DFT results

With HSE06 + Boltzmann transport with a constant mean free path, we obtain for HfB12 (Fm-3m) (r2SCAN structure) (remark: the same calculation in r2SCAN missed its lab check) an ordinary Hall coefficient R_0 in the weak-field limit at 295 K (negative for electron-like carriers) of -2.28 ×10⁻¹⁰ m³/C.